Calculated properties

Mg at the fcc Rh Σ5 (310)[001] symmetric tilt GB, one segregated atom for every 0.91 nm² of boundary by PBEsol (remark: the same calculation in r2SCAN missed its lab check) -> impurity segregation energy from substitutional solution in bulk rhodium, energetically most favourable site (negative if bound) -0.58 eV